Computed values

* Ca5Bi2O2 (P4/mmm), +3.6% biaxial strain in the (001) plane: RS-DDH theoretical bandgap energy 1.4 eV
* orthorhombic Au₄AgGa (Cmmm, No. 65): HSE06 lowest optical phonon frequency at Γ (imaginary shown as negative) 51.81 1/cm